Computed values

Calculations on Ni$_{3}$Sn$_{2}$Bi (Cmcm) with DFT (r2SCAN) yield a theoretical band gap of 0.00 eV.